We ran rVV10 on Mg6FeS6O2 (I4/mmm, No. 139) and found that its computed band gap Eg is 0.3 eV.

We ran r2SCAN+D3(BJ) on C3H12AlN (R3m, No. 160) (remark: doubtful) and found that its hole eff. mass (directional harmonic avg.) is 3.487 m0.

When Mn7Ni (Pmmm, No. 47) (under biaxial strain of +4.5% in the (001) plane, other dimensions fixed) is calculated with MEAM (force field), the strain energy is 40.53 meV per atom and the average in-plane normal stress (+ tensile, − compressive) is 10.47 GPa.

We ran optB88-vdW on C17H10N5O8S4 (P-1, No. 2) (remark: doubtful: it includes the strain energy of another functional's geometry) and found that its heat of formation is -0.2 eV per atom.